DFT results

| Formula | Case | Functional | Remark | Transition level above valence band of 4H-SiC (+2/+1) [eV] | Transition level below conduction band of 4H-SiC (+2/+1) [eV] | Transition level above valence band of amorphous SiO2 (+2/+1) [eV] | Transition level below conduction band of amorphous SiO2 (+2/+1) [eV] |
|---|---|---|---|---|---|---|---|
| hydrogen at an interstitial site near the interface of nitrided SiO2 with the polar basal faces of 4H-SiC | 1.5 Å into the amorphous SiO2 from interface 1, the Si face, (0001), of 4H-SiC against nitrided SiO2, bonded to 1 C at charge +2, bonded to 1 C at charge -1 | HSE06 | one site in one model; one charge is only metastable; includes a wider rearrangement of the stack; not converged with the cell's size; this method missed its lab check | -0.42 | 3.55 | 2.13 | 5.34 |